oxidation of the Si-Si bond in the SiH3-SiH3 cluster (a model for silicon) by the HO2⁻ anion in aqueous medium, extra explicit H2O: 2, etchant: 1 mol/L, reaction type: multistep oxidation by ωB97M-V/SMD//B3LYP-D4 (remark: this method missed its lab check; the change with temperature is unreliable) → overall free-energy barrier ΔG‡ (80 °C, largest climb from the reactants or any earlier minimum) 66.3 kJ mol⁻¹, log10 of the Eyring rate constant per bond (s⁻¹) at 80 °C and 1 M etchant 3.1
wet-chemical Si-H bond oxidation by aqueous H2SO5 in a Si(SiH3)(OH)2-H cluster representing silicon, stepwise oxidation mechanism, with 3 additional explicit waters, etchant as a preformed complex at 1 M by ωB97M-V/SMD//B3LYP-D4 (remark: this method missed its lab check; the change with temperature is unreliable) → overall free-energy barrier ΔG‡ (80 °C, largest climb from the reactants or any earlier minimum) 107.0 kJ mol⁻¹, log10 of the per-bond transition state theory rate in s⁻¹ at 80 °C with 1 M preformed etchant complex -3.0, overall free-energy barrier ΔG‡ (130 °C, largest climb from the reactants or any earlier minimum) 116.4 kJ mol⁻¹, log10 of the per-bond transition state theory rate in s⁻¹ at 130 °C with 1 M preformed etchant complex -2.2